compound & case & theory & remark & result \\
\hline
iPrOH adsorbed on Si(111), with one CH3 on each top Si atom & coverage 0.87 per nm², intact & r²SCAN+rVV10 & not checked against measurements & adsorption energy, defined as E(adsorbate/surface) − E(surface) − E(free adsorbate) -0.28 eV \\
N2O adsorbed on Mo(110) precovered with 1.8 CH2CHCHCH2 per nm² & 1.12 nm² cell & rev-vdW-DF2 & this method missed its lab check on clean surfaces; the layer rearranges into a higher form than its reference, and a lower one may exist; an adsorbed state may be short-lived; it may split as it lands; the layer has a lower arrangement that the search missed & energy of adsorption (negative = exothermic) -2.87 eV \\
InMe3 adsorbed on fluorinated hexagonal La2O3(0001), with 15.0 F per nm² & coverage 0.83 per nm², intact & HSE06-D3//r²SCAN+rVV10 & not checked against measurements; one of several forms of this termination; the surface is metastable, as it has a lower form & adsorption energy, defined as E(adsorbate/surface) − E(surface) − E(free adsorbate) -1.13 eV \\
MoI$_{4}$ on N(CH$_{3}$)$_{2}$-precovered (4.0 nm⁻²) Si-terminated tetragonal MoSi$_{2}$(112) & 1.24 nm² cell & r²SCAN+rVV10//rev-vdW-DF2 & the same calculation in rev-vdW-DF2 missed its lab check on clean surfaces; it may split as it lands & energy of adsorption (negative = exothermic) -0.75 eV \\
NF$_{3}$ adsorbed on a bare MgO(100) slab & coverage 0.71 per nm², intact & RPBE-D3//r²SCAN+rVV10 & not checked against measurements; at best metastable, as a reacted form is lower in r2SCAN+rVV10 & adsorption energy, defined as E(adsorbate/surface) − E(surface) − E(free adsorbate) -0.19 eV \\
TaCl$_{5}$ adsorbed on aminated monoclinic HfO$_{2}$(001), with 3.8 bridging NH$_{2}$ and 3.8 bridging OH per nm² & coverage 0.95 per nm², intact & ωB97M-V//r²SCAN+rVV10 & not checked against measurements; partly dissociated, with a bond stretched by over 18%; the surface is metastable, as it has a lower form & adsorption energy, defined as E(adsorbate/surface) − E(surface) − E(free adsorbate) -2.25 eV \\
Al(C$_{2}$H$_{5}$)$_{3}$ adsorbed on aluminum-terminated Al$_{3}$Ta(110) after deposition of 17.2 at./nm² of aluminum & 1.4 nm² cell & RPBE//rev-vdW-DF2 & the same calculation in rev-vdW-DF2 missed its lab check on clean surfaces & energy of adsorption (negative = exothermic) 0.21 eV \\
adsorbed I atom on the Si-terminated (112) surface of tetragonal WSi$_{2}$ carrying 4.0 preadsorbed N(CH$_{3}$)$_{2}$ per nm² & 1.24 nm² cell & RPBE//rev-vdW-DF2 & the same calculation in rev-vdW-DF2 missed its lab check on clean surfaces & energy of adsorption (negative = exothermic) -1.73 eV; coverage-induced change in adsorption energy from the clean surface (positive if weaker) 0.62 eV \\
Si$_{2}$H$_{6}$ adsorbed on Rh(211) already carrying 5.6 Cl adatoms per square nanometre & 1.07 nm² cell & RPBE//rev-vdW-DF2 & the same calculation in rev-vdW-DF2 missed its lab check on clean surfaces; an adsorbed state may be short-lived; only a state on top of the layer, and a chemisorbed one may have been missed; it may split as it lands & energy of adsorption (negative = exothermic) 0.22 eV \\
SiHCl3 adsorbed on Si-terminated PtSi(011) (axes b < a < c) precovered with 3.8 CH2CHCH2 per nm² & 1.58 nm² cell & r²SCAN+rVV10//rev-vdW-DF2 & the same calculation in rev-vdW-DF2 missed its lab check on clean surfaces & energy of adsorption (negative = exothermic) -0.47 eV; coverage-induced change in adsorption energy from the clean surface (positive if weaker) -0.05 eV \\
Co(CO)$_{4}$ adsorbed on (110)-oriented, Al/Co-terminated CoAl after prior adsorption of 4.4 H atoms per nm² & 0.91 nm² cell & RPBE//rev-vdW-DF2 & the same calculation in rev-vdW-DF2 missed its lab check on clean surfaces; it may split as it lands & energy of adsorption (negative = exothermic) -2.29 eV \\
cyclic adsorbate cyclo[CH$_{2}$CH$_{2}$CH$_{2}$CHCH] on an Ir(100) slab & - & optB88-vdW//rev-vdW-DF2 & the same calculation in rev-vdW-DF2 missed its lab check & energy of adsorption (negative = exothermic) -1.79 eV; ΔE$_{form}$ (ref. CH$_{4}$(g) and H$_{2}$(g)) 3.02 eV \\
SiH2(NEt2)2 adsorbed on bare bixbyite In2O3(111) & coverage 0.56 per nm², intact & HSE06-D3//r²SCAN+rVV10 & not checked against measurements; at best metastable, as a reacted form is lower in r2SCAN+rVV10 & adsorption energy, defined as E(adsorbate/surface) − E(surface) − E(free adsorbate) -2.24 eV \\
CH$_{3}$CH$_{2}$I/Ru(0001) precovered with tmm at a density of 2.9 nm⁻² & 1.02 nm² cell, tmm: trimethylenemethane & r²SCAN+rVV10//rev-vdW-DF2 & the same calculation in rev-vdW-DF2 missed its lab check on clean surfaces & energy of adsorption (negative = exothermic) -0.40 eV \\
Hf(NMe2)4 adsorbed on GaN(10-10), with one F on each top Ga and one H on each top N & coverage 1.01 per nm², intact & RPBE-D3//r²SCAN+rVV10 & not checked against measurements; at best metastable, as a reacted form is lower in r2SCAN+rVV10 & adsorption energy, defined as E(adsorbate/surface) − E(surface) − E(free adsorbate) -1.17 eV \\
SiH2(NEt2)2 adsorbed on Ge(100)-(2×1), with one Cl on each dimer atom & coverage 0.39 per nm², intact & ωB97M-V//r²SCAN+rVV10 & not checked against measurements & adsorption energy, defined as E(adsorbate/surface) − E(surface) − E(free adsorbate) -0.54 eV \\
SiF2 adsorbed on Si-terminated HfSi(210) (axes b < c < a) & - & rev-vdW-DF2 & this method missed its lab check & energy of adsorption (negative = exothermic) -1.90 eV; formation energy w.r.t. HF(g) + SiH$_{4}$(g) + H$_{2}$(g) -3.00 eV \\
RhCl(CO)2 adsorbed on Si-terminated MnP-type RhSi(011) (axes b < a < c) precovered with 3.8 N(CH3)2 per nm² & 1.58 nm² cell & optB88-vdW//rev-vdW-DF2 & the same calculation in rev-vdW-DF2 missed its lab check on clean surfaces & energy of adsorption (negative = exothermic) -3.34 eV \\
WF6 adsorbed on bare zinc-blende ZnS(110) & coverage 0.82 per nm², intact & r²SCAN+rVV10 in VASP & this method missed its lab check & adsorption energy, defined as E(adsorbate/surface) − E(surface) − E(free adsorbate) -0.46 eV \\
SiCl4 adsorbed on Si-terminated IrSi(011) (axes b < a < c) precovered with 3.8 PF3 per nm² & 1.57 nm² cell & rev-vdW-DF2 & this method missed its lab check on clean surfaces & energy of adsorption (negative = exothermic) -0.41 eV; coverage-induced change in adsorption energy from the clean surface (positive if weaker) 0.03 eV \\
dicobalt hexacarbonyl tert-butylacetylene adsorbed on bare rutile TiO2(110) & coverage 0.65 per nm², intact & HSE06-D3//r²SCAN+rVV10 & not checked against measurements; depends on the slab's thickness & adsorption energy, defined as E(adsorbate/surface) − E(surface) − E(free adsorbate) -1.41 eV \\
SiCl$_{4}$/CoSi(100) adsorption system (Co/Si-terminated, 3.4 CH$_{2}$CHCH$_{2}$/nm² preadsorbed) & 1.17 nm² cell & rev-vdW-DF2 & this method missed its lab check on clean surfaces & energy of adsorption (negative = exothermic) -0.37 eV \\
Ni(Me-amd)2 adsorbed on Al/Ni-terminated NiAl(110) precovered with 2.4 Me-amd per nm² & 1.64 nm² cell, Me-amd: N,N'-dimethylacetamidinate & rev-vdW-DF2 & this method missed its lab check on clean surfaces; an adsorbed state may be short-lived & energy of adsorption (negative = exothermic) -1.69 eV \\
C2H4 adsorbed on Al-terminated Ni2Al3(10-11) & - & RPBE//rev-vdW-DF2 & the same calculation in rev-vdW-DF2 missed its lab check & energy of adsorption (negative = exothermic) -1.17 eV; ΔE$_{form}$ (ref. CH$_{4}$(g) and H$_{2}$(g)) 1.26 eV \\